Calculations on rhombohedral Tl2HoInI6 [R3] with r2SCAN+rVV10 shifted to the HSE06 gap yield a refractive index at 589 nm (across c) of 2.39 and a refractive index at 589 nm (along c) of 2.30.
Calculations on monoclinic K4AuBr2Cl [P2/m] with r2SCAN+rVV10 shifted to the HSE06 gap yield a refractive index at 589 nm (at 7° from c) of 1.80, a refractive index at 589 nm (nearly perpendicular to the bc plane) of 1.81 and a refractive index at 589 nm (along b) of 1.84.
Calculations on monoclinic Rb3Ce2AcSe6 [C2/m] with r2SCAN+rVV10 shifted to the HSE06 gap yield a refractive index at 589 nm (perpendicular to the ab plane) of 2.01, a refractive index at 589 nm (along b) of 2.11 and a refractive index at 589 nm (along a) of 2.11.
With r2SCAN+rVV10 shifted to the HSE06 gap, we obtain for triclinic C10H16Cl2N4O3 [P-1] a refractive index at 589 nm (at 26° from a) of 1.53, a refractive index at 589 nm (at 38° from b) of 1.83 and a refractive index at 589 nm (at 52° from c) of 2.23.
With r2SCAN+rVV10 shifted to the HSE06 gap, we obtain for orthorhombic CuAsTe3 [Cmc21] a refractive index at 589 nm (along a) of 4.85, a refractive index at 589 nm (along b) of 5.08 and a refractive index at 589 nm (along c) of 4.53.
Calculations on rhombohedral Y2CS [R-3m] with r2SCAN shifted to the HSE06 gap yield a refractive index at 589 nm (across c) of 3.07 and a refractive index at 589 nm (along c) of 3.36.
Calculations on monoclinic Ca4GeN4 [P21/c] with r2SCAN shifted to the HSE06 gap yield a refractive index at 589 nm (nearly perpendicular to the bc plane) of 2.38, a refractive index at 589 nm (along b) of 2.44 and a refractive index at 589 nm (at 4° from c) of 2.49.
Calculations on tetragonal Cs2SbI5 [I4mm] with r2SCAN+rVV10 shifted to the HSE06 gap yield a refractive index at 589 nm (across c) of 2.42 and a refractive index at 589 nm (along c) of 2.06.